{"compound": "C14 Al2Zr", "space_group": "P63/mmc", "system": "(10-10) slab, d_slab = 4.6 Å", "method": "MS2", "WF [eV]": 3.84}
{"compound": "D019 Ti3Ga", "space_group": "P63/mmc", "system": "(0001) surface, 16.1 Å film", "method": "DFT (LDA)", "WF [eV]": 4.25}